## a-In–Ga–Zn–O with cation ratio In:Ga:Zn = 2:1:3, O atom (bonded to 2 In and 2 Zn; 3.68 Å from the defect) at an O vacancy holding one H (charge -1; as H on metal; the missing O was bonded to 2 In and 2 Zn; nearest metals Zn at 1.7 Å, In at 1.8 Å, Zn at 2.0 Å, In at 2.4 Å and In at 3.5 Å)
r2SCAN results
remark: not checked against measurements; a learned potential made the glass; it may ionize in a larger cell; metals trap two of the electrons, and in HSE06 such forms are almost never as stable as charge +1; without the cell's charged background, about 0.2 eV higher per unit of positive charge; with the core hole its sign may differ
O 1s BE shift (initial state only) vs. mean O BE of the defect-free film: -0.43 eV
initial-state O 1s core-level shift (CLS) from the same atom's binding energy in the pristine structure: -0.32 eV

## In-Ga-O in the amorphous phase (In:Ga at. ratio 1:2), O atom (bonded to 1 In and 2 Ga; 3.11 Å from the defect) at an O vacancy (charge 0; the missing O was bonded to 1 In and 2 Ga; nearest metals Ga at 1.5 Å, In at 1.5 Å, Ga at 2.5 Å, Ga at 3.3 Å and In at 3.4 Å)
r2SCAN results
remark: not checked against measurements; a learned potential made the glass; with the core hole its sign may differ
O 1s BE shift (initial state only) vs. mean O BE of the defect-free film: 0.25 eV
initial-state O 1s core-level shift (CLS) from the same atom's binding energy in the pristine structure: -0.27 eV

## a-In–Ga–Zn–O with cation ratio In:Ga:Zn = 1:3:6, O atom (neighbours Ga at 1.88 Å (which has 4 O), Zn at 1.97 Å (4 O), Zn at 2.04 Å (3 O), In at 2.13 Å (5 O); 2.62 Å from the defect) at an O vacancy holding one H (charge +1; as H on metal; the missing O was bonded to 1 Ga and 3 Zn; nearest metals Zn at 1.8 Å, Zn at 1.8 Å, Zn at 2.7 Å, Zn at 2.9 Å and Ga at 2.9 Å)
r2SCAN results
remark: not checked against measurements; a learned potential made the glass; includes a lasting rearrangement of the glass; without the cell's charged background, about 0.2 eV higher per unit of positive charge; with the core hole its sign may differ
O 1s BE shift (initial state only) vs. mean O BE of the defect-free film: 0.87 eV
initial-state O 1s core-level shift (CLS) from the same atom's binding energy in the pristine structure: 0.18 eV

## a-In–Ga–Zn–O with cation ratio In:Ga:Zn = 2:3:1, O atom (bonded to 1 In, 2 Ga and 1 Zn; to 1 In, 1 Ga and 1 Zn without the defect; 3.16 Å from the defect) at interstitial H (charge -1; as a hydroxyl; nearest metals Ga at 2.4 Å, Zn at 2.6 Å, In at 2.8 Å, Ga at 3.0 Å and Ga at 3.1 Å)
r2SCAN results
remark: not checked against measurements; a learned potential made the glass; metals trap two of the electrons, and in HSE06 such forms are almost never as stable as charge +1; includes a lasting rearrangement of the glass; without the cell's charged background, about 0.2 eV higher per unit of positive charge; with the core hole its sign may differ
O 1s BE shift (initial state only) vs. mean O BE of the defect-free film: 0.05 eV
initial-state O 1s core-level shift (CLS) from the same atom's binding energy in the pristine structure: -0.14 eV

## a-In–Ga–Zn–O with cation ratio In:Ga:Zn = 3:2:1, O atom (neighbours Ga at 1.86 Å (which has 5 O), Zn at 1.88 Å (3 O), In at 2.05 Å (5 O); 3.65 Å from the defect) at an O vacancy holding one H (charge +1; as H on metal; the missing O was bonded to 1 Ga and 3 Zn; nearest metals Ga at 1.8 Å, Zn at 2.1 Å, Zn at 2.4 Å, Zn at 2.5 Å and In at 3.2 Å)
r2SCAN results
remark: not checked against measurements; a learned potential made the glass; without the cell's charged background, about 0.2 eV higher per unit of positive charge; with the core hole its sign may differ
O 1s BE shift (initial state only) vs. mean O BE of the defect-free film: 0.30 eV
initial-state O 1s core-level shift (CLS) from the same atom's binding energy in the pristine structure: 0.31 eV

## In-Zn-O in the amorphous phase (In:Zn at. ratio 1:2), O atom (bonded to 1 In and 3 Zn; 3.99 Å from the defect) at interstitial H (charge -1; as H on metal; nearest metals Zn at 1.6 Å, In at 1.9 Å, Zn at 2.1 Å, Zn at 2.6 Å and Zn at 3.2 Å)
r2SCAN results
remark: not checked against measurements; a learned potential made the glass; usually not the lowest form at this charge; without the cell's charged background, about 0.2 eV higher per unit of positive charge; with the core hole its sign may differ
O 1s BE shift (initial state only) vs. mean O BE of the defect-free film: -0.16 eV
initial-state O 1s core-level shift (CLS) from the same atom's binding energy in the pristine structure: -0.05 eV

## In-Zn-O in the amorphous phase (In:Zn at. ratio 2:1), O atom (bonded to 2 In and 2 Zn; 3.70 Å from the defect) at an O vacancy holding one H (charge -1; as H on metal; the missing O was bonded to 3 In; nearest metals In at 1.7 Å, In at 2.3 Å, In at 2.5 Å, In at 3.0 Å and In at 3.0 Å)
r2SCAN results
remark: not checked against measurements; a learned potential made the glass; the structure isn't a minimum in HSE06; it may ionize in a larger cell; metals trap two of the electrons, and in HSE06 such forms are almost never as stable as charge +1; without the cell's charged background, about 0.2 eV higher per unit of positive charge; with the core hole its sign may differ
O 1s BE shift (initial state only) vs. mean O BE of the defect-free film: 0.33 eV
initial-state O 1s core-level shift (CLS) from the same atom's binding energy in the pristine structure: -0.30 eV

## In-Ga-O in the amorphous phase (In:Ga at. ratio 2:1), O atom (bonded to 2 In and 1 Ga; 3.58 Å from the defect) at an O vacancy (charge +2; the missing O was bonded to 3 In; nearest metals In at 2.3 Å, In at 2.6 Å, Ga at 2.9 Å, In at 3.3 Å and Ga at 3.4 Å)
r2SCAN results
remark: not checked against measurements; a learned potential made the glass; without the cell's charged background, about 0.2 eV higher per unit of positive charge; with the core hole its sign may differ
O 1s BE shift (initial state only) vs. mean O BE of the defect-free film: -0.43 eV
initial-state O 1s core-level shift (CLS) from the same atom's binding energy in the pristine structure: 0.04 eV

## Ga-Zn-O in the amorphous phase (Ga:Zn at. ratio 5:1), O atom (bonded to 3 Ga; 2.91 Å from the defect) at an O vacancy holding one H (charge -1; as H on metal; the missing O was bonded to 3 Ga; nearest metals Ga at 1.5 Å, Ga at 1.5 Å, Ga at 1.8 Å, Ga at 3.3 Å and Ga at 3.5 Å)
r2SCAN results
remark: not checked against measurements; a learned potential made the glass; metals trap two of the electrons; without the cell's charged background, about 0.2 eV higher per unit of positive charge; with the core hole its sign may differ
O 1s BE shift (initial state only) vs. mean O BE of the defect-free film: -0.29 eV
initial-state O 1s core-level shift (CLS) from the same atom's binding energy in the pristine structure: -0.20 eV

## In-Ga-O in the amorphous phase (In:Ga at. ratio 1:5), O atom (bonded to 3 Ga; 3.19 Å from the defect) at an O vacancy with two H 4.0 and 5.8 Å away (charge +2; as one H on metal and a hydroxyl; the missing O was bonded to 3 Ga; the metals nearest to the vacant site are Ga at 2.1 Å, Ga at 2.2 Å, Ga at 2.6 Å, Ga at 2.8 Å and Ga at 3.0 Å)
r2SCAN results
remark: not checked against measurements; a learned potential made the glass; includes a lasting rearrangement of the glass; without the cell's charged background, about 0.2 eV higher per unit of positive charge; with the core hole its sign may differ
O 1s BE shift (initial state only) vs. mean O BE of the defect-free film: 1.05 eV
initial-state O 1s core-level shift (CLS) from the same atom's binding energy in the pristine structure: 0.11 eV

## InGaZnO$_{4}$ in the amorphous state, O atom (bonded to 1 Ga and 2 Zn; to 2 Ga and 2 Zn without the defect; 2.00 Å from the defect) at an O vacancy with one H 2.3 Å away (charge +1; as H on metal; the missing O was bonded to 1 In, 1 Ga and 2 Zn; the metals nearest to the vacant site are Ga at 2.0 Å, Zn at 2.2 Å, Zn at 2.4 Å, In at 3.0 Å and Ga at 3.1 Å)
r2SCAN results
remark: not checked against measurements; a learned potential made the glass; without the cell's charged background, about 0.2 eV higher per unit of positive charge; with the core hole its sign may differ
O 1s BE shift (initial state only) vs. mean O BE of the defect-free film: -0.35 eV
initial-state O 1s core-level shift (CLS) from the same atom's binding energy in the pristine structure: -0.19 eV

## a-In–Ga–Zn–O with cation ratio In:Ga:Zn = 1:3:2, O atom (bonded to 2 Ga and 1 Zn; 2.98 Å from the defect) at interstitial H (charge -1; as H on metal; nearest metals Zn at 1.8 Å, In at 2.0 Å, Zn at 2.6 Å, Ga at 2.8 Å and Ga at 2.9 Å)
r2SCAN results
remark: not checked against measurements; a learned potential made the glass; usually not the lowest form at this charge; without the cell's charged background, about 0.2 eV higher per unit of positive charge; with the core hole its sign may differ
O 1s BE shift (initial state only) vs. mean O BE of the defect-free film: -0.29 eV
initial-state O 1s core-level shift (CLS) from the same atom's binding energy in the pristine structure: -0.22 eV

## Ga-Zn-O in the amorphous phase (Ga:Zn at. ratio 1:5), O atom (bonded to 4 Zn; 3.57 Å from the defect) at interstitial H (charge -1; as H on metal; nearest metals Zn at 1.6 Å, Zn at 1.8 Å, Zn at 3.0 Å, Zn at 3.0 Å and Zn at 3.2 Å)
r2SCAN results
remark: not checked against measurements; a learned potential made the glass; usually not the lowest form at this charge; without the cell's charged background, about 0.2 eV higher per unit of positive charge; with the core hole its sign may differ
O 1s BE shift (initial state only) vs. mean O BE of the defect-free film: -0.28 eV
initial-state O 1s core-level shift (CLS) from the same atom's binding energy in the pristine structure: -0.05 eV

## Ga-Zn-O in the amorphous phase (Ga:Zn at. ratio 2:1), O atom (bonded to 3 Ga; 2.99 Å from the defect) at an O vacancy (charge 0; the missing O was bonded to 2 Ga and 1 Zn; nearest metals Ga at 1.5 Å, Ga at 1.6 Å, Zn at 2.4 Å, Zn at 3.1 Å and Ga at 3.2 Å)
r2SCAN results
remark: not checked against measurements; a learned potential made the glass; with the core hole its sign may differ
O 1s BE shift (initial state only) vs. mean O BE of the defect-free film: 1.01 eV
initial-state O 1s core-level shift (CLS) from the same atom's binding energy in the pristine structure: 0.11 eV

## a-In–Ga–Zn–O with cation ratio In:Ga:Zn = 1:4:1, O atom (neighbours Ga at 1.90 Å (which has 4 O), Ga at 1.94 Å (5 O), Ga at 2.06 Å (5 O), Ga at 2.13 Å (5 O); 3.66 Å from the defect) at interstitial H (charge -1; as H on metal; nearest metals Ga at 1.6 Å, Ga at 1.6 Å, Ga at 2.5 Å, Ga at 3.1 Å and Ga at 3.3 Å)
r2SCAN results
remark: not checked against measurements; a learned potential made the glass; usually not the lowest form at this charge; includes a lasting rearrangement of the glass; without the cell's charged background, about 0.2 eV higher per unit of positive charge; with the core hole its sign may differ
O 1s BE shift (initial state only) vs. mean O BE of the defect-free film: 0.48 eV
initial-state O 1s core-level shift (CLS) from the same atom's binding energy in the pristine structure: 0.49 eV

## a-In–Ga–Zn–O with cation ratio In:Ga:Zn = 2:1:2, O atom (bonded to 1 In, 1 Ga and 1 Zn; 3.43 Å from the defect) at interstitial H (charge -1; as H on metal; nearest metals In at 1.8 Å, In at 2.2 Å, Ga at 2.7 Å, Zn at 2.8 Å and Ga at 2.9 Å)
r2SCAN results
remark: not checked against measurements; a learned potential made the glass; usually not the lowest form at this charge; without the cell's charged background, about 0.2 eV higher per unit of positive charge; with the core hole its sign may differ
O 1s BE shift (initial state only) vs. mean O BE of the defect-free film: 0.05 eV
initial-state O 1s core-level shift (CLS) from the same atom's binding energy in the pristine structure: -0.14 eV